Calculated properties

We ran HISS on interstitial H near the interface of SiO2 on relaxed Si0.25Ge0.75(001) (5.7 Å into the amorphous SiO2 from interface 2, bonded to 1 O at charge +1, bonded to 1 Si at charge -1) (remark: one site in one model; shallow levels aren't counted; its depth differs with its charge) and found that its stable charge with the Fermi level at the VBM of Si0.25Ge0.75 is 1 e and its stable charge with the Fermi level at the CBM of Si0.25Ge0.75 is -1 e.